Calculated properties

## cubic InN, +2% uniaxial strain parallel to [110]
GFN1-xTB (tight binding) results
energy relative to the unstrained cell: 1.848 meV/atom
uniaxial stress, positive in tension: 1.730 GPa

## cubic GaSb, shear strain of +4.5% between the [110] and [001] directions
revTPSS results
energy relative to the unstrained cell: 6.912 meV/atom
shear stress: 1.685 GPa

## Cd3Zn3S2Te4 [P3m1], +1.12% shear strain between [1-100] and [0001]
Stillinger-Weber (force field) results
energy relative to the unstrained cell: 0.254 meV/atom
shear stress: 0.263 GPa

## MgHgTe2 [P-4m2], +1% biaxial strain in the (001) plane, other dimensions held
vdW-DF3-opt1 results
energy relative to the unstrained cell: 1.741 meV/atom
mean in-plane stress, positive in tension: 0.798 GPa

## Al2 In1 N5 Sc2 [C2/m, No. 12], +2% isotropic strain within the (001) plane
PBEsol results
energy relative to the unstrained cell: 10.27 meV/atom
mean in-plane stress, positive in tension: 7.614 GPa

## chalcopyrite CuInTe2, -3% uniaxial strain parallel to [100]
WC results
energy relative to the unstrained cell: 2.665 meV/atom
uniaxial stress, positive in tension: -0.885 GPa

## Cd2MgHg2ZnS6 [Cm], -3% biaxial strain in the (001) plane
PET-OMAD-S (machine-learned potential) results
energy relative to the unstrained cell: 10.11 meV/atom
mean in-plane stress, positive in tension: -2.318 GPa

## Ca3 Cu2 P4 Zn2 [P-3m1, No. 164], ε = -4.5% along [0001], all other strain components zero
r²SCAN+rVV10 results
energy relative to the unstrained cell: 14.99 meV/atom
uniaxial stress, positive in tension: -5.955 GPa

## rock-salt CaO [Fm-3m], +0.8% uniaxial strain along [110]
PBEsol results
energy relative to the unstrained cell: 0.452 meV/atom
uniaxial stress, positive in tension: 1.517 GPa

## Al5 As6 In2 Sb1 [R3m, No. 160], -0.75% isotropic strain within the (0001) plane
r²SCAN results
energy relative to the unstrained cell: 1.304 meV/atom
mean in-plane stress, positive in tension: -1.114 GPa

## MnP-type PdSi [Pnma], -1.2% uniaxial strain along [001]
PET-OMat-S (machine-learned potential) results
energy relative to the unstrained cell: 0.730 meV/atom
uniaxial stress, positive in tension: -1.240 GPa

## Al1 As2 B1 [P-4m2, No. 115], +1.5% isotropic strain within the (001) plane
PBEsol+D3(BJ) results
energy relative to the unstrained cell: 4.166 meV/atom
mean in-plane stress, positive in tension: 2.518 GPa

## Ca1 F6 Re1 [R-3, No. 148], -1% isotropic strain within the (11-20) plane
PET-OMat-S (machine-learned potential) results
energy relative to the unstrained cell: 0.653 meV/atom
mean in-plane stress, positive in tension: -0.374 GPa

## I1 La1 Pt1 [P-3m1, No. 164], +0.75% isotropic strain within the (0001) plane
r²SCAN+D3(BJ) results
energy relative to the unstrained cell: 0.771 meV/atom
mean in-plane stress, positive in tension: 0.509 GPa

## Cu2 Ga1 In1 S4 [I-4, No. 82], shear strain of +5.4% between the [001] and [110] directions
WC results
energy relative to the unstrained cell: 7.421 meV/atom
shear stress: 2.208 GPa

## beta-BeO, +2.4% isotropic strain within the (001) plane
Tersoff (force field) results
energy relative to the unstrained cell: 13.08 meV/atom
mean in-plane stress, positive in tension: 10.14 GPa

## coloradoite (HgTe), (001)-plane biaxial strain: +2.4%, cell clamped out of plane
r²SCAN results
energy relative to the unstrained cell: 10.10 meV/atom
mean in-plane stress, positive in tension: 1.808 GPa

## zinc-blende BeSe [F-43m], +2.25% shear strain between [001] and [110]
GFN1-xTB (tight binding) results
energy relative to the unstrained cell: 2.357 meV/atom
shear stress: 1.974 GPa

## LaBrClI [Pm], +1.12% shear strain between [100] and [010]
r²SCAN results
energy relative to the unstrained cell: 0.267 meV/atom
shear stress: 0.237 GPa

## Mg1 O4 Zn3 [I-42m, No. 121], +0.5% uniaxial strain parallel to [100]
PBEsol results
energy relative to the unstrained cell: 0.031 meV/atom
uniaxial stress, positive in tension: 0.278 GPa

## Sr4Te3 [R-3m], -1% uniaxial strain along [11-20]
r²SCAN results
energy relative to the unstrained cell: 0.489 meV/atom
uniaxial stress, positive in tension: -0.385 GPa

## Cd4 Hg1 S1 Se4 [R3m, No. 160], +0.8% isotropic strain within the (0001) plane
PBEsol results
energy relative to the unstrained cell: 0.957 meV/atom
mean in-plane stress, positive in tension: 0.693 GPa

## Ag2 Ge1 Hg1 S1 Se3 [Cm, No. 8], +1% isotropic strain within the (001) plane
PET-OMAD-S (machine-learned potential) results
energy relative to the unstrained cell: 0.685 meV/atom
mean in-plane stress, positive in tension: 0.439 GPa

## Li1 Pt1 Sc1 Sn1 [F-43m, No. 216], +1% isotropic strain within the (001) plane
r²SCAN results
energy relative to the unstrained cell: 1.473 meV/atom
mean in-plane stress, positive in tension: 1.506 GPa

## C4 Hf1 Si1 Zr2 [P3m1, No. 156], +0.75% isotropic strain within the (11-20) plane
SevenNet-l3i5+D3(BJ) (machine-learned potential) results
energy relative to the unstrained cell: 1.119 meV/atom
mean in-plane stress, positive in tension: 1.641 GPa

## Rb1 S2 Y1 [P63/mmc, No. 194], +0.75% isotropic strain within the (10-10) plane
r²SCAN results
energy relative to the unstrained cell: 0.892 meV/atom
mean in-plane stress, positive in tension: 0.689 GPa

## wurtzite SiGe [P63mc], +1.2% shear strain between [11-20] and [0001]
PET-OMat-S (machine-learned potential) results
energy relative to the unstrained cell: 0.434 meV/atom
shear stress: 0.531 GPa

## Au1 K1 O2 [Cmcm, No. 63], -0.75% isotropic strain within the (001) plane
optPBE-vdW results
energy relative to the unstrained cell: 0.681 meV/atom
mean in-plane stress, positive in tension: -0.520 GPa

## Al1 As2 In5 P4 [P3m1, No. 156], +2.4% isotropic strain within the (0001) plane
r²SCAN results
energy relative to the unstrained cell: 12.94 meV/atom
mean in-plane stress, positive in tension: 3.237 GPa

## Pb3 S2 Se3 Sn2 [R3m, No. 160], (11-20)-plane biaxial strain: -1.5%, cell clamped out of plane
PBEsol results
energy relative to the unstrained cell: 5.146 meV/atom
mean in-plane stress, positive in tension: -2.149 GPa

## Cd1 Hg3 O4 [Pm, No. 6], (010)-plane biaxial strain: +2%, cell clamped out of plane
optB86b-vdW results
energy relative to the unstrained cell: 5.822 meV/atom
mean in-plane stress, positive in tension: 3.074 GPa

## ZnHfN2 [P3m1], +3% uniaxial strain along [0001]
PBEsol results
energy relative to the unstrained cell: 10.41 meV/atom
uniaxial stress, positive in tension: 9.843 GPa